Calculated properties

DD-PBE0 on HSE06 geometries predicts that a Hf–Cu defect pair (Hf<sub>Si</sub>–Cu<sub>i</sub>) in low quartz (silica) (charge 0, spin 1/2, about C1 symmetry, nucleus: Si with 4 O at 1.59 to 1.62 Å, 4.72 Å from the atom with the most spin) (remark: this charge is never the stable one; the isotropic part lacks core polarization) has a ²⁹Si isotropic hf coupling (A<sub>xx</sub> + A<sub>yy</sub> + A<sub>zz</sub>)/3 of -6.64 MHz and a b(²⁹Si) (A∥ = a + 2b) of -0.36 MHz.

r2SCAN on HSE06 geometries gives a Sn–Cu defect pair (Sn<sub>Si</sub>–Cu<sub>i</sub>) in silicon (charge 0, spin 1/2, about C2v symmetry, nucleus: Si with 4 Si at 2.36 to 2.39 Å and 1 Cu at 2.44 Å, 2.44 Å from the atom with the most spin, mean of 2 alike) (remark: probably depends on the cell's size; the isotropic part lacks core polarization) a ²⁹Si isotropic hf coupling (A<sub>xx</sub> + A<sub>yy</sub> + A<sub>zz</sub>)/3 of -23.7 MHz and a b(²⁹Si) (A∥ = a + 2b) of 0.47 MHz.

r2SCAN on HSE06 geometries gives a C–Mg defect pair (CSi–MgSi) in 4H-silicon carbide (4H polytype, charge +1, spin 3/2, on the hexagonal site of Si and the quasi-cubic site of Si, about Cs symmetry, nucleus: Si with 4 C at 1.85 to 1.89 Å, 4.48 Å from the atom with the most spin, mean of 2 alike) (remark: the isotropic part lacks core polarization) a ²⁹Si isotropic hf coupling (A<sub>xx</sub> + A<sub>yy</sub> + A<sub>zz</sub>)/3 of 9.02 MHz and a b(²⁹Si) (A∥ = a + 2b) of -0.66 MHz.

r2SCAN on HSE06 geometries predicts that a B–F defect pair (B<sub>Si</sub>–F<sub>i</sub>) in zinc-blende Si<sub>0.5</sub>Ge<sub>0.5</sub> (an ordered alloy, charge -1, spin 1/2, about C3v symmetry, nucleus: Si with 4 Ge at 2.40 to 2.41 Å, 5.97 Å from the atom with the most spin, mean of 6 alike) (remark: this charge is never the stable one; probably depends on the cell's size; the isotropic part lacks core polarization) has a ²⁹Si isotropic hf coupling (A<sub>xx</sub> + A<sub>yy</sub> + A<sub>zz</sub>)/3 of -12.1 MHz and a b(²⁹Si) (A∥ = a + 2b) of -0.61 MHz.

r2SCAN on HSE06 geometries gives Se on the N site (SeN) in β-silicon nitride in P6<sub>3</sub>/m (charge +2, spin 1/2, on the N site with 3 Si at a mean 1.73 Å, about C3h symmetry, nucleus: Si with 3 N at 1.68 to 1.69 Å and 1 Se at 2.25 Å, 2.25 Å from the atom with the most spin, mean of 3 alike) (remark: the isotropic part lacks core polarization) a ²⁹Si isotropic hf coupling (A<sub>xx</sub> + A<sub>yy</sub> + A<sub>zz</sub>)/3 of 8.90 MHz and a b(²⁹Si) (A∥ = a + 2b) of 0.51 MHz.

r2SCAN on HSE06 geometries predicts that an Al–Al defect pair (AlSi–AlSi) in sinoite (disilicon dinitride oxide) (charge +1, spin 3/2, about C1 symmetry, nucleus: Si with 1 O at 1.61 Å and 3 N at 1.71 to 1.74 Å, 1.74 Å from the atom with the most spin, mean of 2 alike) (remark: the isotropic part lacks core polarization) has a ²⁹Si isotropic hf coupling (A<sub>xx</sub> + A<sub>yy</sub> + A<sub>zz</sub>)/3 of 9.04 MHz and a b(²⁹Si) (A∥ = a + 2b) of 0.20 MHz.